DFT results

[PBEsol on HSE06 geometries] α-GaN, Si_Ga-V_Ga, charge -1, spin 1/2, about C1 symmetry, nucleus: Ga with 4 N at 1.94 to 1.96 Å, 4.74 Å from the atom with the most spin: ⁶⁹Ga quadrupolar coupling constant CQ = 3.05 MHz, ∫(ρ↑ − ρ↓) dV over the atom's Voronoi cell = 0.003 electrons